tetragonal BaSi4Sr(1 0 0) (I-4m2), 6.7-Å-thick slab; PBEsol; WF 3.3 eV
ilmenite-type NiO3Ti(0001), 9.0-Å-thick slab; r2SCAN (remark: not the ground state); net magnetic moment μ 0.4 μB per atom
ScYN2 (P4/mmm); PBE; mean atomic volume 13 Å3/atom
cubic MoO12W3 (Im-3m); r2SCAN; mean atomic volume 14 Å3/atom